* Zr2Si (I4/mcm), +2.4% strain applied along the [110] axis: CHGNet 0.3.0 (machine-learned potential) strain energy 2.892 meV per atom, σ_uniaxial (tensile > 0) 1.976 GPa
* RuIr3O8 (Immm), +2% strain applied along the [100] axis: DFT-r2SCAN (remark: doubtful) strain energy 6.800 meV per atom
* RbCs2AsF6 (Fm-3m), under biaxial strain of +1.2% in the (110) plane: DFT-PBEsol strain energy 0.733 meV per atom, half-trace of the in-plane stress tensor (compression negative) 0.466 GPa
* Ta3SBr7 (Cm), +3% strain applied along the [010] axis: SevenNet-l3i5+D3(BJ) (machine-learned potential) strain energy 5.226 meV per atom, σ_uniaxial (tensile > 0) 2.204 GPa
* BiPbRb (P63mc), +3% biaxial strain parallel to (11-20), zero out-of-plane strain: DFT-r2SCAN strain energy 9.337 meV per atom, half-trace of the in-plane stress tensor (compression negative) 1.101 GPa
* ordered Ge0.75Si0.25 (P21/m), under biaxial strain of +1% in the (001) plane: DFT-PBEsol strain energy 2.086 meV per atom, half-trace of the in-plane stress tensor (compression negative) 1.597 GPa
* CrTi2N3 (I4/mmm), under biaxial strain of -1.5% in the (001) plane: MACE-MPA-0 (machine-learned potential) strain energy 8.595 meV per atom, half-trace of the in-plane stress tensor (compression negative) -10.64 GPa
* In4Se3 (Pnnm), +1.8% shear deformation between [010] and [001]: DFT-r2SCAN strain energy 0.679 meV per atom, shear stress 0.421 GPa